tetragonal tin antimonide (SnSb) in P4/mmm, (100) surface, film 9.3 angstroms in thickness / PBE / work function φ 4.1 eV
monoclinic ZrTi3GaAl3 in Pm / PBE / formation enthalpy -0.4 eV atom⁻¹